compound	space group	case	method	remark	result
Co (cobalt)	Fm$\bar{3}$m	C interstitial, ferromagnetic host, most favorable position, carbon adjacent to 6 cobalt atoms, supplied by CH$_{4}$ giving off H$_{2}$	r²SCAN on rescaled RPBE geometries	the same calculation in RPBE missed its lab check on heats of solution; this functional tends to overestimate metals' moments	dissolution energy neglecting zero-point vibrations 2.92 eV; ZPE-corrected solution energy (ZPE from RPBE) 2.37 eV
β-Si$_{3}$N$_{4}$(0001) with surface densities of 6.0 nm⁻² for NH$_{2}$ and 6.0 nm⁻² for NH	-	band of the symmetric N-H stretch of weakly hydrogen-bonded NH2 bonded to Hf and Si (one mode per cell) at the reacting site before the step N-HfCl3* + NH3 → N-HfCl2(NH2)* + HCl (earlier: HfCl4 binds at N-H and loses Cl as HCl), 1.5 nm² per periodic cell	rev-vdW-DF2	not checked against measurements	surface-normal component of the infrared intensity per cell 0.1 km/mol
amorphous Ta$_{2}$O$_{5}$ surface bearing 4.7 OH groups per nm²	-	reaction [C4H12NSi]* + Ru(tmm)(CO)3 → [C4H12NSi]Ru(tmm)(CO)2* + CO (Ru(tmm)(CO)3 = tricarbonyl(trimethylenemethane)ruthenium) at a full inhibitor layer of bis(dimethylamino)dimethylsilane (bound by SiMe2(NMe2)2 + H* → SiC4H12N* + C2H7N; 3.1 per nm²), less one molecule per cell,, in-plane cell area 1.27 nm²	r²SCAN+rVV10	not checked against measurements; one patch of a glass that a learned potential made; the slab has a lower form	ΔE, separated reactants → adsorbed products 0.75 eV; overall reaction energy, separated reactants to separated products 0.76 eV
amorphous Ga2O3	-	Ga atom (bonded to 6 O; to 5 O without the defect; 3.89 Å from the defect) at an O vacancy holding one H (charge -1; as H on metal; the missing O was bonded to 3 Ga; nearest metals Ga at 1.7 Å, Ga at 1.9 Å, Ga at 2.3 Å, Ga at 3.4 Å and Ga at 3.6 Å)	r2SCAN	such values missed their lab check; a learned potential made the glass; metals trap two of the electrons, and in HSE06 such forms are almost never as stable as charge +1	⁷¹Ga quadrupole coupling constant (C_Q) 6.2 MHz; asymmetry parameter η of the electric field gradient tensor 0.76
α-alumina	-	O monovacancy paired with Mg on the Al site, charge -1, atom: Mg with 5 O at 1.96 to 2.19 Å, part of the defect	r2SCAN	the vacancy's electrons may be shared out unevenly	ground-state partial charge on magnesium from Bader analysis 1.63 e
the aqueous cleavage of the Si-O bond of SiF3-OGe(OH)3 (a cluster model of SiGe's oxide) by acid hydrolysis with H3O⁺	-	3 further explicit waters, etchant at 1 mol/L, associative path	ωB97M-V/SMD//B3LYP-D4	this method missed its lab check; probably too high, as the hydronium must stay beside the bond	reactant complex (RC) electronic energy relative to infinitely separated reactants -39.0 kJ mol⁻¹; ΔE$_{elec}$ of TS1 (Si-O formation) vs. separated reactants -33.6 kJ mol⁻¹; ΔE$_{el}$ (separated reactants → INT1 adduct) -42.6 kJ mol⁻¹; electronic energy of the second saddle point (H transfer) relative to the separated-reactant asymptote -18.7 kJ mol⁻¹; ΔE$_{el}$(separated reactants → adduct IM2) -35.8 kJ mol⁻¹; TS3 electronic energy (H transfer, vs. free reactants) -27.7 kJ mol⁻¹
free-standing h-BN monolayer with one six-membered ring removed, plus one Ta adatom	-	-	r²SCAN+rVV10	not checked against measurements; the atom falls into the opening, which then holds it; leaving the opening costs more	through-sheet diffusion barrier from where the atom lands 0.00 eV
Te solute occupying a host-atom site in the Σ5 (210)/[001] symmetric tilt GB of fcc Cu	-	one Te atom per 0.14 nm² of GB area, tension normal to the GB at 0 K, lateral lattice parameters fixed, 30-site bicrystal, minimum width 3.6 Å, GB spacing 12 Å, strain relative to the length of the clean bicrystal	r2SCAN	a rearranged structure's, as it gave way in part first, so it may depend much on the loading steps	distance between the Cu-Te neighbours that the load stretches most (at the highest stress) 5.72 Å; radius of the largest void, to the nearest nucleus (at the highest stress) 2.4 Å; largest lateral slip between neighbouring atoms (at the highest stress) 2.9 Å
gas-phase DI channel e⁻ + GeCl$_{3}$(NH$_{2}$) → 2e⁻ + GeCl$_{2}$(NH$_{2}$)⁺ + Cl	-	-	r²SCAN-D4//ωB97X-D3(BJ)	not checked against measurements	reaction threshold energy from thermochemistry at 0 K 11.55 eV
Al_Ir in a-Ir$_{45}$Ta$_{55}$	-	mean value over the sites sampled	PBEsol on r²SCAN geometries	not checked against measurements; a learned potential made the glass; only 2 sites gave a value; sites were chosen for an easy hop of the host's atom	solute–vacancy binding energy for an adjacent Ir vacancy (positive = attraction) -0.29 eV; migration barrier into a neighboring Ir vacancy 0.93 eV
hydrogen-passivated Si$_{0.5}$Ge$_{0.5}$(100)-2×1 surface (one H on each dimer atom)	-	N atom (in C2H6N; bonded to 2 C, and to Si of the surface) of reacted Sn(NMe2)4 (split into C6H18N3Sn (on Ge) and C2H6N (on Si)), surface coverage 0.82 nm⁻²	PBEsol ΔSCF on r²SCAN+rVV10 geometries	not checked against measurements; one random arrangement of the alloy; other products may be lower	N 1s core-level shift (CLS) referenced to N with 2 C and one Sn as bonded neighbors in the isolated Sn(NMe2)4 molecule -0.66 eV
HCl on Si(100)(2×1) with a single NH$_{2}$ and a single H on each dimer, the NH$_{2}$ groups aligned on one side of the row	-	molecularly adsorbed at 0.85 per nm²	ωB97M-V//r²SCAN+rVV10	not checked against measurements; at best metastable, as a reacted form is lower in r2SCAN+rVV10	E$_{slab}$+ads − E$_{slab}$ − E$_{ads}$,free -0.22 eV
hydroxylated monoclinic HfO2(001), with 7.6 bridging OH per nm²	-	reaction O-H* + WF6 → O-WF5* + HF (first ligand exchange), A$_{cell}$ = 1.06 nm²	RPBE//r²SCAN+rVV10	r2SCAN+rVV10 missed its lab check on barriers; a barrierless path may exist; includes a rearrangement after desorption; other bonds change too; the saddle may be that of another motion	overall energy barrier including desorption (largest rise from any state to a subsequent one) 1.06 eV
substitutional aluminum defect (Al_In) near the interface of bixbyite In$_{2}$O$_{3}$(001) capped with amorphous Al$_{2}$O$_{3}$	-	distance to interface 1: 6.6 Å, bixbyite In$_{2}$O$_{3}$ side	HISS	one site in one model; the same calculation in HSE06 missed its lab check	thermodynamic charge transition level ε(+2/0) above the valence-band maximum of bixbyite In$_{2}$O$_{3}$ 1.50 eV
gaseous AlMe3(NCMe)	-	name: (acetonitrile)trimethylaluminium	ωB97X-D3(BJ)	-	net Hirshfeld charge on the Al atom 0.45 e; Hirshfeld partial charge on each Me ligand -0.25 e; Hirshfeld charge on the acetonitrile ligand 0.29 e
the aqueous cleavage of the Si-H bond of Si(GeH3)F2-H (a cluster model of SiGe) by F⁻	-	3 further explicit waters, etchant at 1 mol/L, an alternative to the lowest path found, associative path	PBE0-D3(BJ)/SMD//B3LYP-D4	this method missed its lab check; rough, as a constrained structure stands in for a saddle	Δ‡G at 25 °C (greatest increase from the reactants or any preceding local minimum) 80.2 kJ mol⁻¹